Calculated properties

## slab of hexagonal wurtzite Zn<sub>0.67</sub>Mg<sub>0.33</sub>O(0001) in contact on both sides with the Zr-terminated surface of short-circuited ZrB<sub>2</sub>(0001) electrodes, 8 cation planes thick, ordered alloy with zigzag chains of the rarer cation, AlB2-type ZrB2 strained to fit the film, single domain, planes counted from the interface that the polarization points away from
r2SCAN+rVV10 results
remark: not checked against measurements; an interface reacted
mean cation Bader charge in cation plane 7: 0.94 e
mean cation Bader charge in cation plane 8: 0.52 e